Simulation summary

HSE06 ΔSCF on r2SCAN+rVV10 geometries gives a surface Ti atom (bonded to 5 O, and to Cl of the adsorbate; 1.0 Å below the adsorbate-free surface's top heavy atom) beside reacted SiMe3Cl (split into C3H9Si (on O) and Cl (on Ti)) on bare rutile TiO2(110) (coverage 0.87 per nm²) (remark: its lab check passed, but had no case like this; other products may be lower; less sure, as electrons probably drifted into a level that the hole pulls down; less sure for a transition metal in a compound) a ΔE$_B$(Ti 2p3/2) relative to the substrate line of 0.17 eV.